{"formula": "BaAu2P4 (barium gold phosphide)", "sg": "Fddd, #70", "case": "Sb_P defect, substitution level 1/16", "xc": "DFT-HSE06", "calculated largest eigenvalue gap in the neighborhood of the Fermi level [eV]": 0.737, "calculated energy gap between occupied and unoccupied states [eV]": 0.737}